crystal & symmetry & case & functional & remark & result \\
\hline
Ti2Sn3S5Se5 & P3m1 & - & PET-OMAD-S+D3(BJ) (machine-learned potential) & - & volume 20.9 A^3/atom \\
Pb2ZrTaO6 & P4/mmm & - & DFT-r2SCAN & - & volume 13.9 A^3/atom \\
Mo6CoIr & Pm-3 & (111)-plane biaxial strain: +1.5% & DFT-PBE & - & net magnetic moment μ 0.25 μB/atom \\
Ta2Al3C4 & P63/mmc & - & DFT-PBEsol & - & E_f -0.30 eV per atom \\
Fe3C4 & Fd-3m & - & DFT-PBEsol & - & volume 9.2 A^3/atom \\
CoNiIn & P3m1 & in the unit cell of CoNiGe & vdW-DF & - & D(E) averaged from about 0.2 eV below to about 0.2 eV above EF 0.911 states/eV per atom \\
LuAuSn & F-43m & at 2 GPa & MACE-MPA-0 (machine-learned potential) & without LO-TO splitting & highest Γ-point phonon frequency 145 cm⁻¹ \\
Hf3NbN4 & Cmmm & - & DFT-PBEsol & without LO-TO splitting & highest Γ-point phonon frequency 553 cm⁻¹ \\
Cd3SnS4 & Pm-3m & - & DFT-PBEsol & - & D(E) averaged from about 0.2 eV below to about 0.2 eV above EF 0.156 states/eV per atom; Voigt–Reuss–Hill shear modulus 35.40 GPa; aggregate Young's modulus Y (VRH) 92.36 GPa; νH 0.305; polycrystalline P-wave velocity 4.604 km s⁻¹; transverse sound velocity vt of the polycrystalline aggregate 2.441 km s⁻¹ \\
Nb2W2Se7Te & Cm & +1.5% biaxial strain in the (100) plane & PBE+D3(BJ) & - & a 26.00 Å; lattice parameter b 3.433 Å; unit-cell parameter c 5.941 Å; calculated density 7.937 g cm⁻³; average nearest-neighbor distance ⟨dNN⟩ 2.571 Å; shortest bond length from Te to its first coordination sphere 2.735 Å \\
BaCaSn2O6 & P4/mmm & - & DFT (LDA) & - & elastic modulus C33 329.4 GPa; elastic modulus C44 73.40 GPa; νH 0.272; polycrystalline P-wave velocity 6.734 km s⁻¹; transverse sound velocity vt of the polycrystalline aggregate 3.768 km s⁻¹; θD^el 528.8 K \\
BiSbS3 & - & sheet, +0.8% biaxial strain in its plane & DFT (LDA) & doubtful & ionization potential (IP) 6.08 eV \\
Sr2HfSnO6 & Fm-3m & - & GW (G0W0 from PBE) & - & computed minimum direct band gap 5.720 eV \\
Sn2SiC & R3m & at 6 GPa & DFT (LDA) & - & volume 17.8 A^3/atom \\
RuPtRh2Al8 & C2/m & - & DFT-PBE & - & E_f -0.64 eV per atom \\
CoNiCu2 & Pmm2 & - & DFT-r2SCAN & doubtful: it includes the strain energy of another functional's geometry & E_f 0.10 eV per atom \\
Ag3AuIn4N4I4 & C2 & +1.2% [010] uniaxial strain & DFT-PBEsol & doubtful: the gap is so narrow that the bands may be crossed or inverted & computed minimum direct band gap 0.424 eV \\
HfSnO4 & Cmmm & +2.4% [100] uniaxial strain & DFT-PBEsol & - & a 6.936 Å; lattice parameter b 6.837 Å; unit-cell parameter c 3.168 Å; calculated density 7.986 g cm⁻³; average nearest-neighbor distance ⟨dNN⟩ 2.074 Å; shortest bond length from O to its first coordination sphere 2.070 Å \\
CsYTi2O6 & P4/mmm & at 5 GPa & DFT-PBE & - & ΔV/V0 -2.785 % \\
sodium bismuthate (NaBiO3) & R-3c & - & DFT (LDA) & - & E_f -1.17 eV per atom \\
Ta3Te4 & C2/m & - & PET-OMat-S (machine-learned potential) & - & E_f -0.21 eV per atom \\
InGa2PAs2 & Imm2 & - & DFT-r2SCAN & - & a 4.059 Å; lattice parameter b 12.14 Å; unit-cell parameter c 5.755 Å; calculated density 5.095 g cm⁻³; average nearest-neighbor distance ⟨dNN⟩ 2.423 Å \\
Ag3Ge & Pm-3m & - & revPBE & - & computed bandgap energy 0.00 eV \\
V3PdCd8 & P4/mmm & - & DFT-r2SCAN & not the ground state & net magnetic moment μ 0.82 μB/atom \\